{"compound": "bixbyite In2O3", "space_group": "Ia-3", "system": "complex formed by a Zn substitutional on In and a Ge substitutional on In, charge +1, spin 1/2, on the In site with 6 O at a mean 2.18 Å and the In site with 6 O at a mean 2.19 Å, about C1 symmetry, nucleus: In with 6 O at 2.11 to 2.43 Å, 2.43 Å from the atom with the most spin", "method": "r2SCAN on HSE06 geometries", "remark": "a lower, rearranged state exists", "quadrupolar coupling constant CQ of ¹¹⁵In [MHz]": -125, "Voronoi spin population of the atom [electrons]": -0.004}
{"compound": "GaInO4Zn", "space_group": "P2/m", "system": "complex formed by the In vacancy and a W substitutional on In, Ga and Zn ordered in rows, charge -1, spin 1/2, on the In site with 6 O at a mean 2.19 Å and the In site with 6 O at a mean 2.19 Å, about C1 symmetry, nucleus: In with 6 O at 2.09 to 2.25 Å, 3.27 Å from the atom with the most spin", "method": "DFT-HSE06", "remark": "sensitive to the k-mesh", "quadrupolar coupling constant CQ of ¹¹⁵In [MHz]": 172, "EFG asymmetry parameter η": 0.78, "Voronoi spin population of the atom [electrons]": 0.022, "s-orbital spin population in the atom's PAW sphere [electrons]": 0.019, "PAW-sphere p spin population of the atom [electrons]": 0.007, "d contribution to the site's PAW-sphere spin magnetisation [electrons]": 0.001}
{"compound": "GaN", "system": "complex formed by a Mg substitutional on Ga and an In substitutional on Ga, charge 0, spin 1/2, about C1 symmetry, nucleus: In with 4 N at 2.07 to 2.13 Å, part of the defect, 4.6 Å from the atom with the most spin", "method": "DD-PBE0 on HSE06 geometries", "remark": "may not be the lowest state of this charge; the cell is far too small for this state; sensitive to the k-mesh", "quadrupolar coupling constant CQ of ¹¹⁵In [MHz]": -91.7, "Voronoi spin population of the atom [electrons]": -0.001}